Calculated properties

At the r²SCAN level, RuCa3O5 (Cc) shows a volume magnetization μ_0M of 0.00 T and an energy gain of the FM state over the most stable alternative spin configuration of -3 meV per magnetic atom. At the r²SCAN level, the (211) surface of V2MnCo3Si2 (Pn-3m) shows an E_surf of 2.59 J/m². According to r²SCAN, Ta2Mg2O5 (Im-3m) has a V/N of 10.8 Å³/atom. According to r²SCAN+rVV10, Y3CaK3Te7 (R3m) has a formation energy per atom of -1.67 eV/atom.